Computed values

Calculations on N-site F in Zr4BN2 [Cmcm] (1 of 12 replaced) with SevenNet-0 (machine-learned potential) yield a substitutional energy of -0.08 eV.
Calculations on Se-site Sb in HfSeH2 [R3m] (1 of 16 replaced) with N12 (remark: doubtful) yield a substitutional energy of 2.18 eV.